DFT results

crystal, method, remark, result
Co (0001) [P63/mmc] deposited on V2AlC (0001) [P63/mmc], r²SCAN+rVV10, -, work of separation (WoS) 5.18 J/m^2; shortest interfacial contact distance 2.33 Å; work function difference (film minus the substrate) 0.111 eV
PdCoO2 (01-15) [R-3m] deposited on TiC (100) [Fm-3m], r²SCAN+rVV10, -, work of separation (WoS) 1.99 J/m^2; shortest interfacial contact distance 2.00 Å; work function difference (film minus the substrate) -0.495 eV
F-43m BN(100) on P21 HfZrO4(001) [ferroelectric hafnia (100)], r²SCAN+rVV10, -, work of separation (WoS) 4.86 J/m^2; shortest interfacial contact distance 1.53 Å; potential step due to the interface dipole 3.38 eV
"CaAg (001) [Cmcm] deposited on Mg2Ge (110) [Fm-3m], coincidence cell 3", r²SCAN+rVV10, this method failed a lab check: work of separation, work of separation (WoS) 1.35 J/m^2